Simulation summary

Al1 Ga1 N1 P1 [Pmc2₁, #26] / DFT (r2SCAN) / hole eff. mass (directional harmonic avg.) 0.476 mₑ
As3 Cd1 In2 P1 Si1 [Cm, #8] / r2SCAN+rVV10 / hole eff. mass (directional harmonic avg.) 0.172 mₑ / excess enthalpy over a mechanical mixture of I-42m CdIn₂SiAs₄ and I-42m CdIn₂SiP₄ 2.499 meV atom⁻¹
Ag1 S1 Se1 Y1 [R3m, #160] / DFT (PBEsol) / hole eff. mass (directional harmonic avg.) 0.295 mₑ / Hill-averaged shear modulus GH 19.37 GPa / Hill-averaged Young's modulus 53.40 GPa / elastic stiffness coefficient c11 129.9 GPa / elastic stiffness coefficient c12 57.88 GPa
K3 O9 P1 Ta2 [P-3m1, #164] / DFT (r2SCAN) (remark: doubtful) / hole eff. mass (directional harmonic avg.) 1.374 mₑ
Ir1 Li1 Nb1 Tl1 [F-43m, #216] / DFT (PBEsol) / hole eff. mass (directional harmonic avg.) 0.263 mₑ / Hill-averaged shear modulus GH 58.99 GPa / Hill-averaged Young's modulus 158.3 GPa / elastic stiffness coefficient c11 213.9 GPa / elastic stiffness coefficient c12 143.3 GPa
C2 Cd1 Mg1 N4 [R-3m, #166], m/n superlattice, m = 1, n = 1 / DFT (PBEsol) / hole eff. mass (directional harmonic avg.) 1.192 mₑ / Hill-averaged shear modulus GH 24.55 GPa / Hill-averaged Young's modulus 68.05 GPa / elastic stiffness coefficient c11 125.5 GPa / elastic stiffness coefficient c12 54.78 GPa / elastic stiffness coefficient c13 76.42 GPa
Cd5 Mg2 Te7 [Imm2, #44] / vdW-DF2 / hole eff. mass (directional harmonic avg.) 0.218 mₑ
Br1 C2 Cs1 N2 [R-3m, #166] / DFT (r2SCAN) (remark: doubtful) / hole eff. mass (directional harmonic avg.) 3.939 mₑ